Calculated properties

[TPSS] bcc Au: density of states within about 0.4 eV of the Fermi level = 0.276 states/eV per atom
[DFT-PBE] Zr5CN4 in R-3m, #166, neutral Zr-site vacancy (V_{Zr}) (site 3 of 3), 30-site supercell: density of states within about 0.4 eV of the Fermi level = 0.254 states/eV per atom
[DFT-PBEsol] ordered Si2.5Ge0.5C2 in Cm, #8, P atom occupying a Si lattice site (P_{Si}) (site 3 of 5), 1 out of 15: density of states within about 0.4 eV of the Fermi level = 0.134 states/eV per atom
[DFT-PBEsol] TiN, neutral Ti-site vacancy (V_{Ti}), 32-site supercell: density of states within about 0.4 eV of the Fermi level = 0.396 states/eV per atom
[DFT (LDA)] Ti2CN in R-3m, #166, Mo atom occupying a Ti lattice site (Mo_{Ti}), 25% Mo-doped: density of states within about 0.4 eV of the Fermi level = 0.359 states/eV per atom
[PW91] CeLaRu4 in F-43m, #216: density of states within about 0.4 eV of the Fermi level = 1.450 states/eV per atom
[DFT (r2SCAN)] TiTaW2Mo4 in R-3m, Mn substituting for Ti, 1 in 4 (remark: doubtful: a missing or small moment may come from starting with too little spin, or none): density of states within about 0.4 eV of the Fermi level = 0.543 states/eV per atom
[PBE+D3] GeSi3C3Sn in Pm, #6: density of states within about 0.4 eV of the Fermi level = 0.082 states/eV per atom
[r2SCAN+SOC] Ta2NbCN2 in P1, #1: density of states within about 0.4 eV of the Fermi level = 0.218 states/eV per atom
[DFT (r2SCAN)] GePbCSn in R3m, Ga substituting for Ge, 14.3% Ga: density of states within about 0.4 eV of the Fermi level = 0.213 states/eV per atom
[DFT (LDA)] wilkmanite (Ni3Se4), S atom occupying a Se lattice site (S_{Se}) (5-fold site), 12.5% S-doped: density of states within about 0.4 eV of the Fermi level = 0.636 states/eV per atom
[LAK] Sc4Ir7Si6 in Im-3m, #229: density of states within about 0.4 eV of the Fermi level = 0.388 states/eV per atom